Simulation summary

| Crystal | Space group | Case | Theory | Remark | Result |
|---|---|---|---|---|---|
| GaAlP2 | I-42d | interstitial Al | r2SCAN with HSE06 band edges | - | unpaired electrons (charge +3) 0.00; unpaired electrons (charge +2) 1; unpaired electrons (charge +1) 0.00 |
| 1T-SnSe₂ | P-3m1 | substitutional Ni impurity at the Sn site | r2SCAN+rVV10 with HSE06 band edges | - | unpaired electrons (charge +2) 0.00; unpaired electrons (charge +1) 1; unpaired electrons (charge 0) 0.00; unpaired electrons (charge -1) 1 |
| high-pressure clinoenstatite (MgSiO₃) | - | substitutional Ce impurity at the Mg site, 4e (0, 0.73, 0.25) | r2SCAN with HSE06 band edges | - | unpaired electrons (charge +2) 0.00; unpaired electrons (charge +1) 1; unpaired electrons (charge -1) 1; unpaired electrons (charge -3) 1 |
| orthorhombic ZnGeN₂ | Pna2₁ | Ge interstitial | r2SCAN with HSE06 band edges | further charges may be stable | unpaired electrons (charge +4) 0.00; unpaired electrons (charge +2) 0.00; unpaired electrons (charge +1) 1; unpaired electrons (charge 0) 0.00; unpaired electrons (charge -1) 1 |
| YAlO₃ | Pnma | missing Y atom | r2SCAN with HSE06 band edges | - | unpaired electrons (charge -2) 1; unpaired electrons (charge -3) 0.00 |
| Na₂PdP₂O₇ | C2/c | Na-on-Pd antisite defect | r2SCAN with HSE06 band edges | further charges may be stable | unpaired electrons (charge 0) 1; unpaired electrons (charge -1) 0.00 |
| RuMo₂Se₄ | P-1 | missing Mo atom, Wyckoff position 2i (0.26, 0.46, 0.59) | r2SCAN with HSE06 band edges | further charges may be stable | unpaired electrons (charge -1) 1; unpaired electrons (charge -2) 0.00 |
| PtP₂O₆ | Pmna | missing Pt atom | r2SCAN with HSE06 band edges | further charges may be stable | unpaired electrons (charge -1) 1; unpaired electrons (charge -2) 0.00 |
| Cd₄Al₆MoO₁₆ | I-43m | substitutional F impurity at the O site, 8c (0.11, 0.11, 0.11) | r2SCAN with HSE06 band edges | - | unpaired electrons (charge +1) 0.00; unpaired electrons (charge 0) 1; unpaired electrons (charge -1) 0.00 |
| GeIrSe | P2₁ | H at an interstitial site | r2SCAN with HSE06 band edges | further charges may be stable | unpaired electrons (charge +1) 0.00; unpaired electrons (charge 0) 1 |
| Ca₃Cu₂Zn₂As₄ | P-3m1 | Zn-on-Cu antisite defect | r2SCAN with HSE06 band edges | - | unpaired electrons (charge +1) 0.00; unpaired electrons (charge 0) 1 |
| ordered BeTe₀.₅Se₀.₅ | I-42d | missing Be atom | r2SCAN with HSE06 band edges | further charges may be stable | unpaired electrons (charge -1) 1; unpaired electrons (charge -2) 0.00 |
| SbOF₃ | P-1 | O-on-F antisite defect, Wyckoff position 2i (0.23, 0.56, 0.52) | r2SCAN+rVV10 with HSE06 band edges | further charges may be stable | unpaired electrons (charge +1) 0.00; unpaired electrons (charge 0) 1; unpaired electrons (charge -1) 0.00 |
| tetragonal YOF | P4/nmm | missing Y atom | r2SCAN with HSE06 band edges | - | unpaired electrons (charge +3) 0.00; unpaired electrons (charge +2) 1; unpaired electrons (charge +1) 0.00; unpaired electrons (charge 0) 1; unpaired electrons (charge -1) 0.00; unpaired electrons (charge -2) 1 |
| ScWN₃ | R3c | substitutional Eu impurity at the Sc site | r2SCAN with HSE06 band edges | further charges may be stable | unpaired electrons (charge +1) 5; unpaired electrons (charge 0) 6; unpaired electrons (charge -1) 7 |
| Ba3CdTa2O9 | P-3m1 | W on Ta's site | r2SCAN with HSE06 band edges | further charges may be stable | unpaired electrons (charge +1) 0.00; unpaired electrons (charge 0) 1; unpaired electrons (charge -1) 2; unpaired electrons (charge -2) 3 |
| SrYF5 | C2/c | Y on Sr's site | r2SCAN with HSE06 band edges | - | unpaired electrons (charge +1) 0.00; unpaired electrons (charge 0) 1; unpaired electrons (charge -1) 0.00; unpaired electrons (charge -2) 1 |
| R-Nb₂O₅ | - | missing O atom, Wyckoff position 4i (0.15, 0, 0.51) | r2SCAN with HSE06 band edges | further charges may be stable | unpaired electrons (charge +2) 0.00; unpaired electrons (charge +1) 1 |
| HP2-SiS2 | P21/c | Cl on S's site, site 4e at 0.41 0.14 0.58 | r2SCAN with HSE06 band edges | - | unpaired electrons (charge +1) 0.00; unpaired electrons (charge 0) 1; unpaired electrons (charge -1) 0.00 |
| Cd₂Si₂AsP₃ | C2 | missing Cd atom | r2SCAN with HSE06 band edges | - | unpaired electrons (charge +2) 0.00; unpaired electrons (charge 0) 0.00; unpaired electrons (charge -1) 1; unpaired electrons (charge -2) 0.00 |
| CdZn4Se5 | R3m | N on Se's site, site 3a at 0 0 0.64 | r2SCAN with HSE06 band edges | further charges may be stable | unpaired electrons (charge 0) 1; unpaired electrons (charge -1) 0.00 |
| GaAl₂P₃ | Cc | substitutional Co impurity at the Ga site | r2SCAN with HSE06 band edges | further charges may be stable | unpaired electrons (charge +1) 1; unpaired electrons (charge -1) 3 |
| Ti(SeO3)2 | P21/c | F on O's site, site 4e at 0.1 0.05 0.75 | r2SCAN with HSE06 band edges | - | unpaired electrons (charge +1) 0.00; unpaired electrons (charge 0) 1; unpaired electrons (charge -1) 0.00 |
| C₁₆H₁₄N₄O₆ | P2₁/c | substitutional Cl impurity at the O site, 4e (0.01, 0.25, 0.17) | r2SCAN+rVV10 with HSE06 band edges | further charges may be stable | unpaired electrons (charge +1) 0.00; unpaired electrons (charge 0) 1 |
| MgSeO₃ | Pnma | O interstitial | r2SCAN with HSE06 band edges | - | unpaired electrons (charge +2) 0.00; unpaired electrons (charge 0) 0.00; unpaired electrons (charge -1) 1; unpaired electrons (charge -2) 0.00 |
| BaMoO₃(SeO₃) | P2₁/c | substitutional N impurity at the O site, 4e (0.06, 0.02, 0.23) | r2SCAN with HSE06 band edges | further charges may be stable | unpaired electrons (charge +3) 0.00; unpaired electrons (charge +1) 0.00; unpaired electrons (charge 0) 1; unpaired electrons (charge -1) 0.00 |
| Sr₂DyNbO₆ | P2₁/c | substitutional Li impurity at the Sr site | r2SCAN with HSE06 band edges | - | unpaired electrons (charge +1) 0.00; unpaired electrons (charge 0) 1; unpaired electrons (charge -1) 0.00 |
| ordered Ge₀.₅Si₀.₅S₂ | I-4 | substitutional F impurity at the S site | r2SCAN with HSE06 band edges | - | unpaired electrons (charge +1) 0.00; unpaired electrons (charge 0) 1; unpaired electrons (charge -1) 0.00 |
| ordered In₀.₂Al₀.₈Sb | Imm2 | substitutional Sn impurity at the In site | r2SCAN+rVV10 with HSE06 band edges | - | unpaired electrons (charge +1) 0.00; unpaired electrons (charge 0) 1; unpaired electrons (charge -1) 0.00 |
| MgZn2(AsO4)2 | P21/c | Al on Zn's site | r2SCAN with HSE06 band edges | - | unpaired electrons (charge +1) 0.00; unpaired electrons (charge 0) 1; unpaired electrons (charge -1) 0.00 |
| ZnIn₂Se₂S₂ | P1 | substitutional N impurity at the Se site, site at 0.13 0.64 0.73, multiplicity 1, Wyckoff letter a | r2SCAN+rVV10 with HSE06 band edges | - | unpaired electrons (charge 0) 1; unpaired electrons (charge -1) 0.00 |
| Ti3GeO8 | C222 | Ge vacancy | r2SCAN with HSE06 band edges | further charges may be stable | unpaired electrons (charge +2) 0.00; unpaired electrons (charge +1) 1; unpaired electrons (charge 0) 2; unpaired electrons (charge -4) 0.00 |